formula & space group & system & functional & remark & result \\
\hline
rock-salt SbSn & Fm$\bar{3}$m & - & LDA & doubtful: the k-mesh, or the interpolation on it, may be too coarse & average DOS within approximately ±0.2 eV of the Fermi level 0.420 states/eV per atom; average band velocity magnitude at E$_F$ 14.01 10⁵ m/s \\
BNi$_6$Si$_2$ & P$\bar{6}$2m & +1% biaxial strain in (0001), no Poisson relaxation & rSCAN & - & average DOS within approximately ±0.2 eV of the Fermi level 0.450 states/eV per atom \\
ε-H$_2$Ti & - & +0.5% biaxial strain parallel to (110) & PBEsol & - & average DOS within approximately ±0.2 eV of the Fermi level 0.399 states/eV per atom; average band velocity magnitude at E$_F$ 2.319 10⁵ m/s; strain energy per atom 0.122 meV/atom; average in-plane stress (tensile positive) 0.335 GPa \\
H$_6$HfPb & C2/m & - & r2SCAN & - & average DOS within approximately ±0.2 eV of the Fermi level 0.069 states/eV per atom \\